First-principles data

In-Ga-Zn oxide (amorphous, 1:4:1 metal atomic ratio), Ga atom (neighbours O at 1.87, 1.90 and 1.90 Å; nearest metal Ga at 3.03 Å; 1.72 Å from the defect) with the most spin in its sphere at an O vacancy with one H 2.3 Å away (charge 0; as H on metal; the missing O was bonded to 1 In and 2 Ga; the metals nearest to the vacant site are Ga at 1.7 Å, Ga at 2.0 Å, In at 2.2 Å, Zn at 3.1 Å and Ga at 3.2 Å)
functional: HSE06 on r²SCAN geometries
remark: a learned potential made the glass; this form is never the stable one in HSE06
s-channel spin population in the atom's projector augmented-wave sphere: 0.156 electrons
p-electron spin moment of the atom within its PAW sphere: 0.121 electrons
d contribution to the atomic spin moment inside the PAW sphere: 0.008 electrons

SiC [F-43m], in biaxial tension in (100), equal strains in the plane, free along its normal
functional: HSE06 on r²SCAN geometries
remark: on a coarse k-mesh that may miss the band edges
Eg at the highest stress reached with r2SCAN: 0.00 eV

ZrSiO₄ [I4₁/amd], Hᵢ–Al(Si) complex, charge -1, spin 1/2, about C1 symmetry, nucleus: O with 1 Si at 1.61 Å and 2 Zr at 2.21 to 2.22 Å, 2.22 Å from the atom with the most spin
functional: r²SCAN on HSE06 geometries
remark: this charge is never the stable one
∫(ρ↑ − ρ↓) dV over the atom's Voronoi cell: 0.027 electrons

HCHO adsorbed on Ru(0001) precovered with 1.3 dmbd per nm², 1.59 nm² cell, dmbd: 2,3-dimethylbutadiene
functional: r²SCAN+rVV10//rev-vdW-DF2
remark: the same calculation in rev-vdW-DF2 missed its lab check on clean surfaces
energy of adsorption (negative = exothermic): -1.69 eV

P-doped 2H-WSe₂ (P63/mmc) with 2.08% of Se sites substituted (6.7×10²⁰ cm⁻³), non-SOC calculation, bulk layered phase, ordered array of charge-neutral dopants, undoped lattice constants from r2SCAN+rVV10
functional: r²SCAN on r²SCAN+rVV10 geometries
remark: not checked against measurements; the sampled k-points may miss some valleys
height of the valence-band maximum (VBM) above the Fermi energy: 0.286 eV
EC − EF: 1.338 eV

the reaction HfBr2* + H* → HfBr* + HBr* on Si-terminated HfSi(210) (axes b < c < a)
functional: optB88-vdW//rev-vdW-DF2
remark: the same calculation in rev-vdW-DF2 missed its lab check; the saddle is mainly another motion than the bond's breaking
activation energy relative to the separately adsorbed reactants: 2.72 eV

one S atom on isolated single-layer graphene with a 6-atom vacancy of one ring
functional: RPBE-D3(0) on r²SCAN+rVV10 geometries
remark: barely checked against measurements
binding energy at the most stable site (relative to the free atom, positive if bound): 7.37 eV
energy of the most stable site referenced to the pristine-sheet adatom: -6.76 eV

zincblende ZnSe, Cr(Zn), M_tot = 3 μ_B at q = +1, M_tot = 4 μ_B at q = 0
functional: HSE06 hybrid DFT
remark: such barriers missed their lab check, and real ones can be far lower
Marcus electron-capture barrier, q = +1: 1.91 eV
Marcus-theory energy barrier to hole capture, initial charge 0: 0.01 eV